First-principles data

bismuth indium sulfide (BiInS2) (#11) was studied in r2SCAN+rVV10, where its D(E_F) equals 0.010 per eV per atom.
Co2Ni5Pt2 (C2/m) was studied in r²SCAN, where its D(E_F) equals 0.95 per eV per atom.
Within r²SCAN, intermetallic Ba8PtAu2 (#12) is found to have a D(E_F) of 0.99 per eV per atom.
intermetallic NiCu2Zn (#119) was studied in r²SCAN, where its D(E_F) equals 0.30 per eV per atom.
Within r²SCAN, samarium platinum antimonide (Sm3Pt7Sb4) (#12) is found to have a D(E_F) of 0.44 per eV per atom.
Within r²SCAN, intermetallic Ag3In8Ga (#221) is found to have a D(E_F) of 0.32 per eV per atom.
intermetallic Ba2AgIn3Ga4 (#115) was studied in r²SCAN, where its D(E_F) equals 0.33 per eV per atom.
Within r²SCAN, intermetallic Cu3Zn7 (#12) is found to have a D(E_F) of 0.21 per eV per atom.
Hg (P6/mmm) was studied in r²SCAN, where its D(E_F) equals 0.15 per eV per atom.
La6InGe2 (Immm) was studied in r²SCAN, where its D(E_F) equals 0.77 per eV per atom.
Within r²SCAN, intermetallic SrPt5Al2 (#71) is found to have a D(E_F) of 0.29 per eV per atom.
intermetallic LaCo3Ga2 (#191) was studied in r²SCAN, where its D(E_F) equals 0.71 per eV per atom.
intermetallic YAu2Zn6 (#123) was studied in r²SCAN, where its D(E_F) equals 0.35 per eV per atom.
Within r²SCAN, intermetallic Zr3TlIn2 (#123) is found to have a D(E_F) of 0.57 per eV per atom.
Within r²SCAN, intermetallic MgGa4Sn (#2) is found to have a D(E_F) of 0.31 per eV per atom.
Within r²SCAN, intermetallic Sc5Rh4In (#123) is found to have a D(E_F) of 0.41 per eV per atom.
intermetallic Fe4CoNi (#12) was studied in r²SCAN, where its D(E_F) equals 0.73 per eV per atom.
francium sodium ytterbium iodide (Fr2NaYbI6) (#225) was studied in r2SCAN+rVV10, where its D(E_F) equals 0.69 per eV per atom.
Within r²SCAN, Au14ZnGa (Cmmm) is found to have a D(E_F) of 0.32 per eV per atom.
intermetallic Ca5Au2Sn (#140) was studied in r²SCAN, where its D(E_F) equals 0.50 per eV per atom.
Within r²SCAN, intermetallic Sr3Au11 (#71) is found to have a D(E_F) of 0.24 per eV per atom.
intermetallic Y3Au4Ga7 (#12) was studied in r²SCAN, where its D(E_F) equals 0.28 per eV per atom.
intermetallic CaRh2Al2 (#127) was studied in r²SCAN, where its D(E_F) equals 0.27 per eV per atom.
Within r²SCAN, intermetallic Y2Ir2Cu (#71) is found to have a D(E_F) of 0.56 per eV per atom.